DFT results

[LAK] TaZrC2 (space group C2/m, no. 12): density of states within about 0.4 eV of the Fermi level = 0.254 states/eV per atom
[DFT (LDA)] LiHF2 (space group R-3m): shear modulus (Hill average) = 15.22 GPa, Young's modulus (Hill average) = 42.19 GPa, Poisson's ratio (Hill average) = 0.386